Relaxed structures from a DFT study of Ga on Zr's site next to Ta on Zr's site in ZrO2 (P21/c)

They can include metastable forms and reference structures, such as a clean host or a free molecule. Learned potentials proposed many of the starting structures, and made any amorphous part.

A periodic cell (GaO96TaZr46), relaxed in HSE06:
144
Lattice="-4.2653 -10.3944 -5.2491 4.2653 -10.3944 5.2491 -11.1837 5.1972 5.2491" pbc="T T T"
Zr -3.368 -10.208 -3.739
O -4.935 -9.068 -2.762
O -4.539 -11.729 -2.471
O -4.471 -6.532 -2.495
O -7.74 -9.505 -1.867
O -2.637 -14.699 -1.846
O -2.613 -9.509 -1.839
O -2.589 -4.276 -1.849
Zr -6.049 -10.609 -1.488
Zr -6.021 -5.404 -1.52
Zr -3.807 -13.21 -1.093
Zr -8.941 -8.017 -1.1
Zr -3.797 -8.022 -1.107
O -2.108 -17.297 -0.781
O -7.262 -12.082 -0.775
O -2.11 -12.096 -0.781
O -12.422 -6.875 -0.768
O -7.239 -6.891 -0.787
O -2.105 -6.891 -0.79
O -0.221 -19.722 -0.198
O -0.229 -14.351 -0.128
O -5.37 -14.331 -0.142
O -10.511 -9.129 -0.132
O -5.37 -9.128 -0.123
O -0.235 -9.123 -0.132
O -10.52 -3.939 -0.125
O -5.28 -3.906 -0.124
O -0.267 -3.93 -0.115
O -4.926 -11.659 0.142
O -10.066 -6.472 0.118
O -4.918 -6.448 0.133
O -3.04 -13.901 0.786
O -8.177 -8.71 0.772
O -3.044 -8.692 0.787
O -13.376 -3.51 0.78
O -8.172 -3.515 0.775
O -2.926 -3.45 0.784
Zr -1.352 -17.995 1.098
Zr -6.502 -12.782 1.107
Zr -1.337 -12.779 1.105
Zr -11.643 -7.586 1.092
Zr -6.485 -7.567 1.104
Zr -1.337 -7.573 1.093
Zr -11.661 -2.383 1.085
Zr -6.483 -2.374 1.097
Ta -1.315 -2.314 1.102
Zr -4.238 -15.382 1.524
Zr 0.893 -15.385 1.517
Zr -9.4 -10.178 1.526
Zr -4.246 -10.172 1.538
Zr 0.901 -10.167 1.521
Zr -9.4 -4.981 1.522
Zr -4.225 -4.955 1.522
Zr 0.898 -4.964 1.505
Zr -4.263 0.223 1.513
O -2.532 -16.512 1.845
O -7.698 -11.304 1.845
O -2.537 -11.296 1.843
O -7.698 -6.108 1.846
O -2.543 -6.084 1.829
O -2.51 -0.969 1.821
O -7.692 -0.897 1.829
O -12.831 -6.108 1.853
O -0.694 -3.776 2.432
O -5.803 -14.266 2.495
O -0.654 -14.254 2.5
O -10.971 -9.064 2.5
O -5.815 -9.053 2.506
O -0.668 -9.053 2.498
O -10.972 -3.865 2.494
O -5.809 -3.859 2.49
O -5.807 1.335 2.492
O -5.362 -16.927 2.747
O -10.502 -6.532 2.749
O -0.225 -6.512 2.744
O -10.521 -1.326 2.74
O -5.359 -1.328 2.742
O -10.521 -11.719 2.752
O -5.365 -11.731 2.757
O -0.2 -11.726 2.757
O -5.354 -6.513 2.759
O -8.616 -14.672 3.395
O -3.465 -14.691 3.407
O -8.633 -9.488 3.405
O -3.482 -9.489 3.413
O 1.66 -9.492 3.401
O -8.633 -4.291 3.397
O -3.474 -4.274 3.389
O -8.641 0.923 3.396
Zr -6.936 -15.821 3.722
Zr -12.092 -10.627 3.716
Zr -6.945 -10.631 3.738
Zr -1.779 -10.614 3.725
Zr -12.08 -5.421 3.723
Zr -6.939 -5.421 3.731
Zr -1.794 -5.425 3.725
Zr -12.08 -0.218 3.723
Zr -6.951 -0.208 3.719
Zr -9.884 -13.269 4.137
Zr -4.685 -13.219 4.15
Zr 0.543 -13.163 4.144
Zr 0.472 -8.032 4.137
Zr -9.842 -2.816 4.138
Zr -9.838 -8.02 4.15
Zr -4.707 -8.022 4.16
Zr -4.699 -2.818 4.155
Zr -9.883 2.417 4.157
O -8.144 -1.689 4.449
O -8.157 -12.102 4.464
O -2.974 -12.096 4.464
O 2.308 -12.043 4.535
O -8.145 -6.886 4.481
O -2.997 -6.878 4.465
O -6.263 -9.142 5.132
O -1.112 -9.134 5.127
O -6.263 -3.938 5.114
O -10.971 -11.71 5.375
O -5.81 -11.674 5.374
O -0.629 -11.655 5.372
O -10.964 -6.469 5.372
O -5.821 -6.477 5.418
O -0.659 -6.465 5.376
O -10.954 -1.261 5.363
O -5.811 -1.266 5.371
O -10.869 3.706 5.627
O -9.09 -8.699 6.037
O -3.921 -8.704 6.021
O 1.22 -8.718 6.028
O -9.083 -3.497 6.014
O -3.931 -3.518 6.026
O -9.041 1.643 6.008
Zr -2.231 -7.569 6.349
Zr -7.382 -2.375 6.347
Zr -7.409 -7.548 6.397
Zr -5.139 -10.166 6.774
Zr -5.168 -4.979 6.805
O -8.587 -11.296 7.088
O -8.612 -6.096 7.112
O -3.454 -6.122 7.108
O -8.597 -0.911 7.093
O -6.713 -3.831 7.724
O -6.702 -9.035 7.757
O -6.332 -6.45 8.112
Ga -7.922 -5.333 8.853

A periodic cell (GaO96TaZr46, charge -1, net moment 1 μB), relaxed in HSE06:
144
Lattice="-4.2653 -10.3944 -5.2491 4.2653 -10.3944 5.2491 -11.1837 5.1972 5.2491" pbc="T T T"
Ta -3.403 -10.231 -3.728
O -4.913 -9.081 -2.777
O -4.475 -6.537 -2.498
O -4.455 -11.681 -2.441
O -2.639 -9.53 -1.879
O -2.587 -14.686 -1.839
O -7.747 -9.47 -1.832
O -2.582 -4.282 -1.847
Zr -6.059 -10.613 -1.507
Zr -6.021 -5.397 -1.519
Zr -3.804 -13.216 -1.095
Zr -8.95 -8.005 -1.09
Zr -3.794 -8.021 -1.116
O -2.101 -17.297 -0.78
O -7.268 -12.082 -0.761
O -2.102 -12.094 -0.773
O -12.369 -6.913 -0.795
O -7.241 -6.878 -0.779
O -2.094 -6.902 -0.802
O -0.238 -19.712 -0.175
O -0.221 -14.351 -0.122
O -5.377 -14.325 -0.119
O -10.505 -9.133 -0.124
O -5.371 -9.115 -0.13
O -0.243 -9.132 -0.14
O -10.531 -3.94 -0.122
O -5.328 -3.899 -0.134
O -0.214 -3.944 -0.125
O -4.936 -11.661 0.149
O -10.056 -6.462 0.126
O -4.907 -6.439 0.125
O -3.036 -13.902 0.788
O -8.182 -8.694 0.795
O -3.038 -8.703 0.771
O -13.427 -3.546 0.794
O -8.185 -3.505 0.781
O -2.992 -3.446 0.766
Zr -1.35 -17.998 1.093
Zr -6.504 -12.783 1.111
Zr -1.334 -12.776 1.109
Zr -11.653 -7.582 1.092
Zr -6.478 -7.562 1.1
Zr -1.339 -7.571 1.094
Zr -11.684 -2.397 1.09
Zr -6.479 -2.371 1.093
Zr -1.255 -2.264 1.086
Zr -4.238 -15.379 1.528
Zr 0.894 -15.381 1.522
Zr -9.398 -10.177 1.528
Zr -4.251 -10.173 1.529
Zr 0.895 -10.166 1.513
Zr -9.402 -4.977 1.522
Zr 0.906 -4.962 1.518
Zr -4.215 -4.927 1.501
Zr -4.245 0.223 1.535
O -2.53 -16.503 1.842
O -2.546 -11.302 1.844
O -12.873 -6.121 1.848
O -7.697 -6.098 1.842
O -2.534 -6.077 1.82
O -7.697 -0.899 1.826
O -7.699 -11.302 1.852
O -2.56 -0.89 1.884
O -5.808 -14.263 2.505
O -0.647 -14.252 2.5
O -10.959 -9.063 2.504
O -5.818 -9.061 2.501
O -0.679 -9.056 2.492
O -10.983 -3.868 2.492
O -5.81 -3.858 2.491
O -0.639 -3.828 2.505
O -5.816 1.343 2.5
O -5.358 -16.921 2.744
O -10.522 -6.529 2.747
O -0.218 -6.527 2.746
O -10.525 -1.332 2.74
O -5.371 -1.328 2.749
O -10.513 -11.733 2.751
O -5.369 -11.731 2.764
O -0.206 -11.715 2.75
O -5.361 -6.523 2.753
O -8.624 -14.689 3.398
O -3.472 -14.686 3.41
O -8.64 -9.505 3.423
O -3.483 -9.487 3.402
O 1.658 -9.468 3.381
O -8.64 -4.296 3.401
O -3.473 -4.273 3.392
O -8.639 0.914 3.386
Zr -6.933 -15.821 3.719
Zr -12.078 -10.631 3.72
Zr -6.951 -10.638 3.745
Zr -1.778 -10.611 3.725
Zr -12.094 -5.427 3.712
Zr -6.935 -5.423 3.723
Zr -1.777 -5.407 3.717
Zr -12.067 -0.212 3.727
Zr -6.952 -0.203 3.718
Zr -9.898 -13.289 4.142
Zr 0.468 -8.029 4.135
Zr -9.846 -2.816 4.139
Zr -4.691 -13.216 4.156
Zr 0.567 -13.149 4.16
Zr -9.84 -8.019 4.152
Zr -4.701 -8.019 4.151
Zr -4.698 -2.818 4.156
Zr -9.871 2.429 4.156
O -8.165 -12.13 4.47
O -2.989 -12.085 4.465
O 2.293 -11.992 4.464
O -8.138 -6.898 4.463
O -2.991 -6.882 4.454
O -8.145 -1.691 4.451
O -6.26 -9.144 5.126
O -1.116 -9.124 5.119
O -6.266 -3.941 5.116
O -10.965 -11.709 5.376
O -5.829 -11.679 5.381
O -0.642 -11.643 5.371
O -10.959 -6.473 5.368
O -5.815 -6.476 5.399
O -0.658 -6.453 5.372
O -10.954 -1.269 5.369
O -5.813 -1.267 5.375
O -10.686 3.776 5.564
O -9.09 -8.693 6.042
O -3.922 -8.701 6.017
O 1.207 -8.69 6.033
O -9.092 -3.49 6.009
O -3.939 -3.513 6.034
O -9.013 1.619 6.008
Zr -2.226 -7.571 6.34
Zr -7.383 -2.378 6.347
Zr -7.401 -7.546 6.389
Zr -5.139 -10.166 6.773
Zr -5.17 -4.99 6.801
O -8.591 -11.305 7.085
O -8.598 -6.069 7.07
O -3.446 -6.114 7.093
O -8.591 -0.924 7.103
O -6.708 -9.042 7.746
O -6.729 -3.846 7.734
O -6.317 -6.464 8.065
Ga -7.932 -5.322 8.838

A periodic cell (GaO96TaZr46), relaxed in DD-r2SCAN (20.6% exact exchange):
144
Lattice="-4.2734 -10.3983 -5.2344 4.2734 -10.3983 5.2344 -11.1317 5.1992 5.2344" pbc="T T T"
Zr -3.379 -10.214 -3.726
O -4.944 -9.069 -2.745
O -4.533 -11.732 -2.47
O -4.463 -6.535 -2.493
O -2.657 -14.725 -1.82
O -7.742 -9.527 -1.843
O -2.634 -9.534 -1.812
O -2.605 -4.293 -1.824
Zr -6.04 -10.607 -1.482
Zr -6.01 -5.399 -1.515
Zr -3.805 -13.207 -1.088
Zr -8.923 -8.013 -1.096
Zr -3.796 -8.018 -1.101
O -2.091 -17.324 -0.796
O -7.234 -12.104 -0.785
O -2.094 -12.122 -0.797
O -12.378 -6.896 -0.782
O -7.208 -6.913 -0.801
O -2.088 -6.913 -0.806
O -0.236 -19.728 -0.188
O -0.24 -14.354 -0.12
O -5.366 -14.336 -0.134
O -10.491 -9.132 -0.124
O -5.365 -9.132 -0.113
O -0.246 -9.126 -0.124
O -10.501 -3.94 -0.117
O -5.274 -3.905 -0.115
O -0.279 -3.927 -0.105
O -4.907 -11.661 0.137
O -10.032 -6.47 0.113
O -4.898 -6.446 0.128
O -3.048 -13.882 0.804
O -8.169 -8.69 0.79
O -3.051 -8.67 0.807
O -13.356 -3.486 0.801
O -8.164 -3.493 0.793
O -2.925 -3.43 0.795
Zr -1.343 -18.008 1.094
Zr -6.482 -12.791 1.107
Zr -1.33 -12.787 1.104
Zr -11.607 -7.591 1.09
Zr -6.463 -7.573 1.103
Zr -1.33 -7.579 1.092
Zr -11.626 -2.387 1.084
Zr -6.461 -2.379 1.095
Ta -1.307 -2.313 1.097
Zr -4.222 -15.392 1.521
Zr 0.892 -15.393 1.515
Zr -9.372 -10.186 1.524
Zr -4.233 -10.179 1.536
Zr 0.901 -10.174 1.52
Zr -9.372 -4.986 1.519
Zr -4.21 -4.958 1.518
Zr 0.895 -4.969 1.503
Zr -4.248 0.219 1.512
O -2.504 -16.497 1.822
O -7.657 -11.285 1.825
O -2.51 -11.276 1.82
O -12.776 -6.087 1.83
O -7.656 -6.087 1.825
O -2.513 -6.061 1.805
O -2.487 -0.953 1.804
O -7.65 -0.875 1.806
O -0.693 -3.77 2.432
O -5.786 -14.269 2.496
O -0.651 -14.255 2.501
O -10.941 -9.065 2.501
O -5.8 -9.053 2.509
O -0.665 -9.053 2.5
O -10.942 -3.862 2.494
O -5.793 -3.858 2.492
O -5.79 1.338 2.492
O -5.332 -16.933 2.734
O -10.477 -11.728 2.739
O -5.335 -11.735 2.745
O -0.185 -11.729 2.744
O -10.459 -6.535 2.737
O -5.322 -6.514 2.747
O -0.209 -6.516 2.732
O -10.476 -1.327 2.728
O -5.329 -1.329 2.731
O -8.598 -14.695 3.406
O -3.459 -14.717 3.418
O -8.615 -9.511 3.417
O -3.478 -9.512 3.424
O 1.656 -9.513 3.41
O -8.614 -4.312 3.408
O -3.467 -4.291 3.397
O -8.622 0.903 3.406
Zr -6.903 -15.82 3.713
Zr -12.045 -10.623 3.708
Zr -6.913 -10.627 3.73
Zr -1.762 -10.611 3.716
Zr -12.034 -5.416 3.714
Zr -6.906 -5.415 3.723
Zr -1.773 -5.418 3.714
Zr -12.033 -0.209 3.714
Zr -6.918 -0.202 3.711
Zr -9.847 -13.267 4.13
Zr -4.66 -13.217 4.14
Zr 0.558 -13.157 4.135
Zr -9.799 -8.015 4.141
Zr 0.483 -8.03 4.126
Zr -9.803 -2.81 4.128
Zr -4.674 -2.812 4.148
Zr -9.843 2.424 4.147
Zr -4.682 -8.016 4.151
O -8.107 -12.126 4.436
O -2.935 -12.12 4.434
O -2.959 -6.897 4.436
O -8.09 -1.71 4.421
O 2.331 -12.05 4.508
O -8.091 -6.907 4.453
O -6.237 -9.144 5.128
O -1.099 -9.138 5.12
O -6.237 -3.94 5.112
O -10.899 -1.255 5.343
O -10.915 -11.708 5.355
O -5.769 -11.674 5.355
O -0.602 -11.655 5.352
O -10.908 -6.466 5.352
O -5.779 -6.476 5.399
O -0.631 -6.464 5.356
O -5.77 -1.263 5.353
O -10.815 3.713 5.604
O -9.061 -8.676 6.041
O -3.905 -8.684 6.024
O 1.223 -8.701 6.03
O -9.055 -3.475 6.017
O -3.916 -3.498 6.032
O -9.008 1.664 6.011
Zr -2.2 -7.575 6.332
Zr -7.34 -2.381 6.333
Zr -7.364 -7.554 6.382
Zr -5.102 -10.174 6.757
Zr -5.135 -4.986 6.792
O -8.521 -11.275 7.051
O -8.544 -6.074 7.08
O -3.406 -6.103 7.073
O -8.534 -0.889 7.058
O -6.663 -9.035 7.744
O -6.688 -3.838 7.718
O -6.281 -6.451 8.089
Ga -7.866 -5.322 8.823

A periodic cell (GaO96TaZr46, charge -1, net moment 1 μB), relaxed in DD-r2SCAN (20.6% exact exchange):
144
Lattice="-4.2734 -10.3983 -5.2344 4.2734 -10.3983 5.2344 -11.1317 5.1992 5.2344" pbc="T T T"
Ta -3.412 -10.237 -3.714
O -4.92 -9.084 -2.758
O -4.467 -6.543 -2.497
O -4.453 -11.692 -2.439
O -2.656 -9.554 -1.854
O -2.608 -14.716 -1.814
O -7.751 -9.498 -1.808
O -2.599 -4.304 -1.824
Zr -6.049 -10.616 -1.5
Zr -6.012 -5.397 -1.515
Zr -3.803 -13.218 -1.089
Zr -8.934 -8.006 -1.086
Zr -3.793 -8.021 -1.111
O -2.085 -17.329 -0.795
O -7.24 -12.11 -0.773
O -2.089 -12.122 -0.785
O -12.327 -6.937 -0.809
O -7.211 -6.905 -0.793
O -2.08 -6.927 -0.816
O -0.253 -19.719 -0.166
O -0.233 -14.359 -0.115
O -5.372 -14.335 -0.112
O -10.486 -9.141 -0.117
O -5.367 -9.124 -0.121
O -0.254 -9.139 -0.132
O -10.513 -3.945 -0.115
O -5.323 -3.905 -0.126
O -0.225 -3.946 -0.118
O -4.918 -11.667 0.145
O -10.025 -6.465 0.12
O -4.889 -6.444 0.119
O -3.044 -13.888 0.807
O -8.175 -8.679 0.813
O -3.046 -8.687 0.789
O -13.404 -3.527 0.808
O -8.177 -3.488 0.798
O -2.994 -3.433 0.777
Zr -1.341 -18.017 1.089
Zr -6.484 -12.796 1.11
Zr -1.328 -12.788 1.107
Zr -11.618 -7.592 1.091
Zr -6.458 -7.573 1.099
Zr -1.333 -7.582 1.092
Zr -11.651 -2.405 1.088
Zr -6.459 -2.381 1.09
Zr -1.251 -2.272 1.082
Zr -4.223 -15.394 1.524
Zr 0.891 -15.393 1.518
Zr -9.372 -10.19 1.524
Zr -4.239 -10.185 1.527
Zr 0.896 -10.177 1.511
Zr -9.375 -4.987 1.519
Zr 0.903 -4.972 1.515
Zr -4.202 -4.938 1.498
Zr -4.233 0.216 1.532
O -2.503 -16.493 1.819
O -7.658 -11.287 1.831
O -2.521 -11.287 1.823
O -12.822 -6.113 1.83
O -7.656 -6.081 1.82
O -2.507 -6.062 1.797
O -7.656 -0.881 1.803
O -2.538 -0.879 1.866
O -5.792 -14.27 2.504
O -0.646 -14.258 2.5
O -10.93 -9.068 2.504
O -5.804 -9.064 2.503
O -0.677 -9.06 2.493
O -10.953 -3.87 2.491
O -5.795 -3.861 2.492
O -0.64 -3.829 2.503
O -5.801 1.342 2.499
O -5.329 -16.932 2.732
O -10.47 -11.746 2.737
O -0.191 -11.724 2.737
O -10.478 -6.536 2.735
O -5.33 -6.528 2.739
O -0.203 -6.534 2.733
O -10.482 -1.337 2.727
O -5.342 -1.333 2.737
O -5.34 -11.74 2.751
O -8.606 -14.716 3.406
O -3.468 -14.717 3.421
O -8.624 -9.533 3.434
O -3.48 -9.514 3.413
O 1.654 -9.494 3.389
O -8.622 -4.321 3.412
O -3.467 -4.296 3.4
O -8.621 0.89 3.395
Zr -6.901 -15.824 3.709
Zr -12.033 -10.632 3.711
Zr -6.92 -10.639 3.736
Zr -1.762 -10.613 3.716
Zr -12.049 -5.427 3.703
Zr -6.903 -5.421 3.714
Zr -1.758 -5.407 3.707
Zr -12.021 -0.208 3.718
Zr -6.92 -0.202 3.709
Zr -9.861 -13.292 4.133
Zr -4.667 -13.218 4.145
Zr 0.58 -13.149 4.148
Zr -9.801 -8.018 4.141
Zr -4.677 -8.018 4.141
Zr 0.479 -8.031 4.125
Zr -9.808 -2.814 4.128
Zr -4.674 -2.816 4.147
Zr -9.831 2.432 4.144
O -8.115 -12.156 4.441
O -2.951 -12.114 4.436
O 2.317 -12.006 4.433
O -8.086 -6.924 4.433
O -2.954 -6.906 4.425
O -8.093 -1.716 4.422
O -6.236 -9.15 5.12
O -1.104 -9.132 5.112
O -6.241 -3.947 5.113
O -10.904 -6.474 5.349
O -10.9 -1.268 5.349
O -10.91 -11.71 5.356
O -5.788 -11.684 5.361
O -0.616 -11.649 5.351
O -5.775 -6.479 5.379
O -0.631 -6.457 5.352
O -5.774 -1.269 5.356
O -10.636 3.783 5.541
O -9.061 -8.674 6.046
O -3.907 -8.686 6.02
O 1.209 -8.677 6.036
O -9.064 -3.471 6.011
O -3.925 -3.497 6.037
O -8.98 1.633 6.007
Zr -2.198 -7.581 6.323
Zr -7.342 -2.388 6.332
Zr -7.358 -7.556 6.374
Zr -5.104 -10.179 6.755
Zr -5.137 -5 6.786
O -8.528 -11.288 7.048
O -8.53 -6.05 7.035
O -3.4 -6.099 7.058
O -8.529 -0.907 7.067
O -6.669 -9.046 7.732
O -6.703 -3.857 7.727
O -6.268 -6.469 8.04
Ga -7.876 -5.316 8.809

A periodic cell (GaO96TaZr46), relaxed in r2SCAN:
144
Lattice="-4.2817 -10.4501 -5.2588 4.2817 -10.4501 5.2588 -11.1779 5.2251 5.2588" pbc="T T T"
Zr -3.388 -10.263 -3.745
O -4.96 -9.113 -2.759
O -4.541 -11.789 -2.479
O -4.472 -6.567 -2.503
O -2.664 -14.801 -1.824
O -7.767 -9.576 -1.847
O -2.64 -9.583 -1.817
O -2.612 -4.318 -1.828
Zr -6.057 -10.664 -1.486
Zr -6.027 -5.43 -1.519
Zr -3.819 -13.278 -1.096
Zr -8.955 -8.057 -1.103
Zr -3.809 -8.062 -1.109
O -2.096 -17.414 -0.804
O -7.258 -12.167 -0.793
O -2.1 -12.185 -0.806
O -2.095 -6.951 -0.814
O -12.421 -6.934 -0.791
O -7.232 -6.95 -0.808
O -0.236 -19.828 -0.188
O -5.388 -14.408 -0.136
O -0.244 -14.427 -0.122
O -10.531 -9.178 -0.126
O -5.387 -9.177 -0.114
O -0.25 -9.172 -0.127
O -10.542 -3.961 -0.119
O -5.297 -3.924 -0.118
O -0.281 -3.95 -0.108
O -4.921 -11.718 0.14
O -10.064 -6.501 0.115
O -4.912 -6.477 0.13
O -3.06 -13.949 0.812
O -8.199 -8.731 0.799
O -3.063 -8.71 0.815
O -13.404 -3.501 0.809
O -8.195 -3.507 0.802
O -2.938 -3.446 0.803
Zr -1.347 -18.091 1.103
Zr -6.504 -12.85 1.114
Zr -1.335 -12.846 1.11
Zr -11.647 -7.625 1.098
Zr -6.486 -7.605 1.111
Zr -1.334 -7.612 1.099
Zr -11.667 -2.394 1.092
Zr -6.484 -2.386 1.103
Ta -1.315 -2.32 1.103
Zr -4.242 -15.463 1.526
Zr 0.891 -15.465 1.52
Zr -9.408 -10.232 1.528
Zr -4.252 -10.224 1.54
Zr 0.897 -10.22 1.523
Zr -9.41 -5.006 1.524
Zr -4.228 -4.978 1.523
Zr 0.894 -4.988 1.508
Zr -4.268 0.225 1.517
O -2.516 -16.576 1.826
O -7.686 -11.339 1.829
O -2.522 -11.329 1.824
O -12.823 -6.113 1.834
O -7.685 -6.114 1.829
O -2.524 -6.088 1.809
O -2.498 -0.953 1.809
O -7.679 -0.876 1.811
O -0.701 -3.787 2.442
O -5.813 -14.339 2.506
O -0.661 -14.326 2.511
O -10.986 -9.11 2.511
O -5.826 -9.097 2.519
O -0.675 -9.098 2.51
O -10.987 -3.881 2.504
O -5.82 -3.876 2.502
O -5.818 1.346 2.503
O -5.351 -17.018 2.749
O -0.21 -6.549 2.746
O -10.513 -1.334 2.742
O -5.348 -1.336 2.746
O -10.514 -11.788 2.753
O -5.354 -11.794 2.759
O -0.187 -11.789 2.757
O -10.496 -6.569 2.751
O -5.341 -6.547 2.761
O -8.633 -14.771 3.426
O -3.476 -14.793 3.439
O -8.65 -9.562 3.437
O -3.495 -9.562 3.444
O 1.654 -9.565 3.429
O -8.649 -4.337 3.429
O -3.484 -4.315 3.417
O -8.657 0.905 3.427
Zr -6.931 -15.903 3.733
Zr -12.091 -10.681 3.727
Zr -6.94 -10.685 3.749
Zr -1.771 -10.669 3.736
Zr -12.08 -5.448 3.733
Zr -6.933 -5.447 3.743
Zr -1.782 -5.45 3.734
Zr -12.078 -0.215 3.734
Zr -6.946 -0.207 3.73
Zr -9.888 -13.337 4.148
Zr 0.478 -8.074 4.144
Zr -9.845 -2.829 4.145
Zr -4.684 -13.287 4.157
Zr 0.551 -13.228 4.151
Zr -9.841 -8.06 4.157
Zr -4.706 -8.061 4.168
Zr -4.698 -2.83 4.164
Zr -9.886 2.432 4.164
O -2.952 -12.183 4.45
O -8.124 -1.722 4.437
O -8.14 -12.189 4.453
O 2.33 -12.116 4.526
O -8.126 -6.945 4.469
O -2.975 -6.934 4.452
O -6.269 -9.191 5.15
O -1.114 -9.183 5.143
O -6.268 -3.961 5.135
O -10.957 -11.765 5.381
O -5.792 -11.732 5.381
O -0.609 -11.713 5.379
O -10.951 -6.498 5.378
O -5.803 -6.508 5.426
O -0.636 -6.495 5.383
O -10.94 -1.262 5.369
O -5.795 -1.268 5.379
O -10.859 3.731 5.631
O -9.095 -3.49 6.049
O -9.047 1.676 6.045
O -9.101 -8.717 6.073
O -3.926 -8.724 6.056
O 1.221 -8.743 6.062
O -3.938 -3.512 6.064
Zr -7.397 -7.588 6.413
Zr -2.215 -7.608 6.364
Zr -7.372 -2.388 6.365
Zr -5.13 -10.22 6.786
Zr -5.163 -5.006 6.82
O -8.56 -11.328 7.079
O -8.586 -6.101 7.108
O -3.428 -6.13 7.101
O -8.573 -0.89 7.085
O -6.699 -9.078 7.778
O -6.725 -3.857 7.754
O -6.312 -6.483 8.128
Ga -7.904 -5.351 8.864

A periodic cell (GaO96TaZr46, charge -1, net moment 1 μB), relaxed in r2SCAN:
144
Lattice="-4.2817 -10.4501 -5.2588 4.2817 -10.4501 5.2588 -11.1779 5.2251 5.2588" pbc="T T T"
Ta -3.423 -10.289 -3.738
O -4.932 -9.137 -2.783
O -4.444 -11.74 -2.455
O -4.48 -6.581 -2.507
O -2.666 -9.608 -1.867
O -2.615 -14.797 -1.813
O -7.777 -9.548 -1.809
O -2.607 -4.331 -1.825
Zr -6.067 -10.674 -1.507
Zr -6.03 -5.427 -1.518
Zr -3.818 -13.288 -1.098
Zr -3.806 -8.067 -1.12
Zr -8.967 -8.05 -1.093
O -2.086 -17.423 -0.805
O -7.263 -12.176 -0.783
O -2.093 -12.187 -0.798
O -12.367 -6.978 -0.818
O -2.084 -6.968 -0.826
O -7.235 -6.943 -0.803
O -0.246 -19.825 -0.162
O -5.398 -14.407 -0.112
O -0.238 -14.432 -0.116
O -10.53 -9.186 -0.117
O -5.391 -9.168 -0.125
O -0.26 -9.186 -0.134
O -10.553 -3.965 -0.116
O -0.228 -3.966 -0.118
O -5.347 -3.924 -0.129
O -4.933 -11.725 0.145
O -10.054 -6.495 0.121
O -4.902 -6.473 0.121
O -3.058 -13.952 0.815
O -8.207 -8.718 0.823
O -3.057 -8.728 0.795
O -13.455 -3.555 0.824
O -8.209 -3.5 0.808
O -3.011 -3.442 0.79
Zr -1.348 -18.098 1.098
Zr -6.508 -12.856 1.118
Zr -1.333 -12.848 1.114
Zr -11.658 -7.623 1.097
Zr -6.48 -7.606 1.105
Zr -1.337 -7.614 1.099
Zr -11.69 -2.412 1.097
Zr -6.481 -2.387 1.098
Zr -1.253 -2.278 1.086
Zr -4.244 -15.464 1.529
Zr 0.89 -15.466 1.524
Zr -9.409 -10.235 1.529
Zr -4.259 -10.231 1.53
Zr 0.891 -10.224 1.515
Zr -9.412 -5.006 1.524
Zr -4.22 -4.956 1.503
Zr 0.903 -4.992 1.523
Zr -4.251 0.22 1.539
O -2.513 -16.568 1.821
O -7.689 -11.34 1.835
O -2.532 -11.339 1.824
O -12.875 -6.125 1.828
O -7.685 -6.107 1.823
O -2.517 -6.087 1.8
O -7.685 -0.88 1.807
O -2.546 -0.873 1.87
O -5.82 -14.34 2.516
O -0.654 -14.328 2.512
O -10.975 -9.112 2.515
O -5.831 -9.11 2.512
O -0.686 -9.104 2.503
O -10.999 -3.888 2.503
O -5.824 -3.879 2.503
O -0.646 -3.844 2.515
O -5.829 1.351 2.512
O -5.348 -17.016 2.745
O -10.52 -6.569 2.747
O -0.203 -6.567 2.747
O -10.519 -1.345 2.741
O -10.506 -11.808 2.751
O -5.36 -11.799 2.765
O -0.193 -11.783 2.751
O -5.349 -6.562 2.753
O -5.362 -1.341 2.752
O -8.642 -14.794 3.427
O -3.486 -14.793 3.442
O -3.497 -9.564 3.432
O 1.653 -9.548 3.41
O -8.659 -4.348 3.434
O -3.485 -4.322 3.422
O -8.658 0.891 3.419
O -8.66 -9.586 3.457
Zr -6.928 -15.908 3.73
Zr -12.077 -10.69 3.731
Zr -1.771 -10.671 3.736
Zr -12.094 -5.457 3.722
Zr -6.93 -5.454 3.733
Zr -1.767 -5.438 3.727
Zr -12.066 -0.214 3.739
Zr -6.948 -0.207 3.729
Zr -6.948 -10.697 3.756
Zr 0.474 -8.076 4.142
Zr -9.85 -2.833 4.146
Zr -9.902 -13.362 4.15
Zr -4.691 -13.288 4.162
Zr 0.575 -13.218 4.167
Zr -9.845 -8.064 4.158
Zr -4.7 -8.064 4.157
Zr -4.698 -2.835 4.164
Zr -9.874 2.439 4.162
O 2.32 -12.072 4.449
O -8.121 -6.964 4.447
O -2.969 -6.944 4.44
O -8.127 -1.729 4.436
O -8.149 -12.224 4.46
O -2.968 -12.177 4.451
O -6.268 -9.197 5.142
O -1.118 -9.178 5.135
O -6.273 -3.968 5.136
O -10.95 -11.77 5.383
O -5.813 -11.742 5.388
O -0.622 -11.706 5.377
O -10.945 -6.507 5.374
O -5.799 -6.511 5.405
O -0.636 -6.488 5.378
O -10.942 -1.274 5.376
O -5.798 -1.273 5.382
O -10.667 3.82 5.564
O -9.106 -3.484 6.045
O -9.027 1.655 6.049
O -9.102 -8.716 6.078
O -3.93 -8.725 6.053
O 1.205 -8.716 6.068
O -3.949 -3.51 6.072
Zr -7.39 -7.591 6.403
Zr -2.211 -7.615 6.355
Zr -7.374 -2.395 6.363
Zr -5.132 -10.224 6.784
Zr -5.165 -5.022 6.814
O -8.569 -11.344 7.077
O -8.571 -6.078 7.06
O -3.421 -6.126 7.085
O -8.564 -0.905 7.093
O -6.708 -9.091 7.766
O -6.742 -3.876 7.765
O -6.298 -6.503 8.078
Ga -7.912 -5.349 8.845
